Computed values

Q: What does ωB97M-V//ωB97X-D3(BJ) give for gaseous IrO2Br (name: bromodioxoiridium)?
A: The Br 4p character of the vertically ionized orbital is 57 %, the Ir 5d character of the vertically ionized orbital is 31 %, the O 2p character of the vertically ionized orbital is 12 % and the r$_{rms}$ of the orbital vacated on vertical ionisation is 1.8 Å.

Task: estimate the ωB97M-V//ωB97X-D3(BJ) result for gaseous C2F5Br (name: bromopentafluoroethane).
Answer: Br 4p character of the vertically ionized orbital 94 %, F 2p character of the vertically ionized orbital 4 % and r$_{rms}$ of the orbital vacated on vertical ionisation 1.3 Å

Q: What does ωB97M-V//ωB97X-D3(BJ) give for gaseous TiBr4 (name: titanium tetrabromide)?
A: The Br 4p character of the vertically ionized orbital is 100 % and the r$_{rms}$ of the orbital vacated on vertical ionisation is 2.5 Å.

Task: estimate the ωB97M-V//ωB97X-D3(BJ) result for gaseous AlF2Br (name: bromodifluoroaluminium).
Answer: Br 4p character of the vertically ionized orbital 94 % and r$_{rms}$ of the orbital vacated on vertical ionisation 1.3 Å

Task: estimate the ωB97M-V//ωB97X-D3(BJ) result for gaseous SiMe2Br2 (name: dibromodimethylsilane).
Answer: Br 4p character of the vertically ionized orbital 99 % and r$_{rms}$ of the orbital vacated on vertical ionisation 2.2 Å

Q: What does ωB97M-V//ωB97X-D3(BJ) give for gaseous SbBr2(NH2) (name: amidodibromoantimony)?
A: The Br 4p character of the vertically ionized orbital is 54 %, the Sb 5p character of the vertically ionized orbital is 23 %, the Sb 5s character of the vertically ionized orbital is 15 %, the N 2p character of the vertically ionized orbital is 4 % and the r$_{rms}$ of the orbital vacated on vertical ionisation is 2.2 Å.